Simulation summary

HfC (space group Fm-3m), bound F–vacancy pair, with the vacancy on the C site,, F next to 6 Hf by r²SCAN => shortest F-Hf interatomic distance 2.46 angstrom, distance from F to the nearest ideal C lattice site (vacant) 0.00 angstrom